- glassy In0.47Zn0.26Sn0.17Zr0.1O1.505: r²SCAN+rVV10 (remark: a learned potential made the glass) ρ 6.446 g cm⁻³, Young modulus 109 GPa, mean cationic coordination number ⟨CN⟩ 5.45, average nearest-neighbor bond length 2.107 Å, E_form -1.95 eV atom⁻¹
- glassy S61Sb21Si18: r²SCAN+rVV10 (remark: a learned potential made the glass) ρ 2.948 g cm⁻³, Young modulus 14.5 GPa, mean coordination 2.59, average nearest-neighbor bond length 2.315 Å, E_form -0.442 eV atom⁻¹
- glassy Ca0.36B0.35Al0.29O1.32: r²SCAN+rVV10 (remark: a learned potential made the glass) ρ 2.717 g cm⁻³, Young modulus 68.6 GPa, mean cationic coordination number ⟨CN⟩ 4.60, average nearest-neighbor bond length 1.997 Å, E_form -3.06 eV atom⁻¹
- glassy Al0.7Y0.17Si0.13O1.565: a learned potential ρ 3.297 g cm⁻³, total atom concentration 81.23 atoms/nm³, mean cationic coordination number 4.728
- glassy Mg0.5Si0.24Al0.13Ta0.13O1.5: a learned potential ρ 3.769 g cm⁻³, total atom concentration 81.14 atoms/nm³, mean cationic coordination number 4.72
- glassy Si0.78B0.22OxNy (N/(N+O) = 0.54): r²SCAN+rVV10 (remark: a learned potential made the glass) ρ 2.518 g cm⁻³, Young modulus 136 GPa, mean cationic coordination number ⟨CN⟩ 3.75, average nearest-neighbor bond length 1.650 Å, E_form -1.75 eV atom⁻¹
- amorphous W76B24: r2SCAN meta-GGA (remark: a learned potential made the glass) ρ 17.04 g cm⁻³, mean coordination 12.0, average nearest-neighbor bond length 2.714 Å, E_form 0.160 eV atom⁻¹
- melt-quenched amorphous B26Co56Hf18: r2SCAN meta-GGA (remark: a learned potential made the glass) ρ 10.18 g cm⁻³, mean coordination 11.7, average nearest-neighbor bond length 2.494 Å, E_form -0.195 eV atom⁻¹
- glassy Si0.5S0.5: r²SCAN+rVV10 (remark: a learned potential made the glass) ρ 1.972 g cm⁻³, Young modulus 31.6 GPa, mean coordination 3.01, average nearest-neighbor bond length 2.218 Å, E_form -0.383 eV atom⁻¹
- amorphous Hf88Si12 oxide: r²SCAN+rVV10 (remark: a learned potential made the glass) ρ 8.715 g cm⁻³, Young modulus 143 GPa, mean cationic coordination number ⟨CN⟩ 6.13, average nearest-neighbor bond length 2.068 Å, E_form -3.63 eV atom⁻¹
- glassy Si0.65Ba0.23Na0.12O1.59: r²SCAN+rVV10 (remark: a learned potential made the glass) ρ 3.208 g cm⁻³, Young modulus 48.2 GPa, mean cationic coordination number ⟨CN⟩ 4.87, average nearest-neighbor bond length 2.120 Å, E_form -3.01 eV atom⁻¹
- amorphous La80Zr20 oxide: r²SCAN+rVV10 (remark: a learned potential made the glass) ρ 6.129 g cm⁻³, Young modulus 90.0 GPa, mean cationic coordination number ⟨CN⟩ 6.48, average nearest-neighbor bond length 2.402 Å, E_form -3.69 eV atom⁻¹
- glassy Zr0.32Al0.29Hf0.25Si0.14O1.855: r²SCAN+rVV10 (remark: a learned potential made the glass) ρ 5.432 g cm⁻³, Young modulus 127 GPa, mean cationic coordination number ⟨CN⟩ 5.46, average nearest-neighbor bond length 1.996 Å, E_form -3.44 eV atom⁻¹
- glassy Si0.72Ta0.28O2.14: a learned potential ρ 3.525 g cm⁻³, total atom concentration 63.37 atoms/nm³, mean cationic coordination number 4.316
- glassy Zn0.47In0.4Sn0.13O1.33: r²SCAN+rVV10 (remark: a learned potential made the glass) ρ 6.409 g cm⁻³, Young modulus 109 GPa, mean cationic coordination number ⟨CN⟩ 5.00, average nearest-neighbor bond length 2.078 Å, E_form -1.69 eV atom⁻¹
- glassy Al0.35Hf0.23Y0.23Ti0.19O1.71: r²SCAN+rVV10 (remark: a learned potential made the glass) ρ 5.475 g cm⁻³, Young modulus 135 GPa, mean cationic coordination number ⟨CN⟩ 5.70, average nearest-neighbor bond length 2.049 Å, E_form -3.52 eV atom⁻¹
- amorphous Nb64Te36 oxide: r²SCAN+rVV10 (remark: a learned potential made the glass) ρ 4.737 g cm⁻³, Young modulus 64.1 GPa, mean cationic coordination number ⟨CN⟩ 5.05, average nearest-neighbor bond length 1.958 Å, E_form -2.28 eV atom⁻¹
- melt-quenched amorphous Co0.7W0.1B0.2: r2SCAN meta-GGA (remark: a learned potential made the glass) ρ 10.03 g cm⁻³, mean coordination 12.2, average nearest-neighbor bond length 2.442 Å, E_form 0.0781 eV atom⁻¹
- glassy Zn0.5Si0.28Ga0.22O1.39: r²SCAN+rVV10 (remark: a learned potential made the glass) ρ 4.396 g cm⁻³, Young modulus 91.4 GPa, mean cationic coordination number ⟨CN⟩ 4.27, average nearest-neighbor bond length 1.872 Å, E_form -2.16 eV atom⁻¹
- glassy Si0.63Ca0.32Y0.05OxNy (N/(N+O) = 0.47): r²SCAN+rVV10 (remark: a learned potential made the glass) ρ 3.050 g cm⁻³, Young modulus 119 GPa, mean cationic coordination number ⟨CN⟩ 4.82, average nearest-neighbor bond length 2.051 Å, E_form -2.27 eV atom⁻¹
- glassy As40Se32Te28: r²SCAN+rVV10 (remark: a learned potential made the glass) ρ 4.908 g cm⁻³, Young modulus 16.9 GPa, mean coordination 2.43, E_form 0.0408 eV atom⁻¹
- glassy Si0.73Al0.27OxNy (N/(N+O) = 0.65): r²SCAN+rVV10 (remark: a learned potential made the glass) ρ 2.962 g cm⁻³, Young modulus 201 GPa, mean cationic coordination number ⟨CN⟩ 4.08, average nearest-neighbor bond length 1.750 Å, E_form -1.74 eV atom⁻¹
- amorphous Al89La11 oxide: r²SCAN+rVV10 (remark: a learned potential made the glass) ρ 3.681 g cm⁻³, Young modulus 142 GPa, mean cationic coordination number ⟨CN⟩ 4.84, average nearest-neighbor bond length 1.925 Å, E_form -3.29 eV atom⁻¹
- glassy Zn0.8Sn0.2O1.2: r²SCAN+rVV10 (remark: a learned potential made the glass) ρ 5.867 g cm⁻³, Young modulus 99.0 GPa, mean cationic coordination number ⟨CN⟩ 4.51, average nearest-neighbor bond length 2.004 Å, E_form -1.61 eV atom⁻¹
- glassy Ti0.65Sr0.28Y0.07O1.685: r²SCAN+rVV10 (remark: a learned potential made the glass) ρ 4.125 g cm⁻³, Young modulus 89.0 GPa, mean cationic coordination number ⟨CN⟩ 6.03, average nearest-neighbor bond length 2.196 Å, E_form -3.41 eV atom⁻¹
- amorphous Ti55Nb35Co10: r2SCAN meta-GGA (remark: a learned potential made the glass) ρ 6.378 g cm⁻³, mean coordination 12.6, average nearest-neighbor bond length 2.903 Å, E_form 0.0817 eV atom⁻¹
- ZrO$_2$-doped TiO$_2$ glass (15 mol% ZrO$_2$): r²SCAN+rVV10 (remark: a learned potential made the glass) ρ 4.223 g cm⁻³, Young modulus 124 GPa, mean cationic coordination number ⟨CN⟩ 5.88, average nearest-neighbor bond length 1.983 Å, E_form -3.35 eV atom⁻¹
- amorphous Si55Mg19Zr15Al11 oxide: r²SCAN+rVV10 (remark: a learned potential made the glass) ρ 3.051 g cm⁻³, Young modulus 88.2 GPa, mean cationic coordination number ⟨CN⟩ 4.45, average nearest-neighbor bond length 1.818 Å, E_form -3.09 eV atom⁻¹
- glassy In0.37Mg0.27Sn0.19W0.17O1.715: r²SCAN+rVV10 (remark: a learned potential made the glass) ρ 6.276 g cm⁻³, Young modulus 99.6 GPa, mean cationic coordination number ⟨CN⟩ 5.50, average nearest-neighbor bond length 2.057 Å, E_form -2.14 eV atom⁻¹
- glassy Hf0.59Nb0.2Ti0.11Al0.1O2.05: r²SCAN+rVV10 (remark: a learned potential made the glass) ρ 7.263 g cm⁻³, Young modulus 136 GPa, mean cationic coordination number ⟨CN⟩ 6.09, average nearest-neighbor bond length 2.048 Å, E_form -3.44 eV atom⁻¹
- glassy La0.52Hf0.48O1.74: r²SCAN+rVV10 (remark: a learned potential made the glass) ρ 7.533 g cm⁻³, Young modulus 96.6 GPa, mean cationic coordination number ⟨CN⟩ 6.44, average nearest-neighbor bond length 2.302 Å, E_form -3.75 eV atom⁻¹
- glassy Ge48Se16Sn13Te23: r²SCAN+rVV10 (remark: a learned potential made the glass) ρ 5.445 g cm⁻³, Young modulus 40.3 GPa, mean coordination 3.26, average nearest-neighbor bond length 2.641 Å, E_form -0.0208 eV atom⁻¹